{"compound": "orthorhombic Ca1 Ga2 Ni1", "space_group": "Cmcm", "method": "LDA", "average DOS within approximately ±0.2 eV of the Fermi level [states/eV per atom]": 0.468}
{"compound": "monoclinic Ni1 Pd1 Y4", "space_group": "C2/c", "system": "(001) facet, 7.7 Å film", "method": "r²SCAN+rVV10", "average DOS within approximately ±0.2 eV of the Fermi level [states/eV per atom]": 1.137}